NbCrN$_{2}$ (Pmm2) | r2SCAN | D(E) averaged from about 0.2 eV below to about 0.2 eV above E$_{F}$ 0.454 states/eV per atom | Fermi velocity averaged over the Fermi surface 2.741 10⁵ m/s
PdAu (Pm-3m) | PBE | D(E) averaged from about 0.2 eV below to about 0.2 eV above E$_{F}$ 0.689 states/eV per atom
VNbCN (P$\bar{6}$m2) | PBEsol | D(E) averaged from about 0.2 eV below to about 0.2 eV above E$_{F}$ 0.507 states/eV per atom | Fermi velocity averaged over the Fermi surface 4.763 10⁵ m/s | G$_{VRH}$ 102.3 GPa | Hill Young's modulus E$_{H}$ 271.8 GPa | VRH Poisson's ratio 0.329 | v$_{L}$ (polycrystal) 8.047 km s⁻¹
Ti$_{2}$CuAl (P4/mmm), (001) plane strained biaxially by +1%, remaining dimensions unchanged | PBE | D(E) averaged from about 0.2 eV below to about 0.2 eV above E$_{F}$ 1.025 states/eV per atom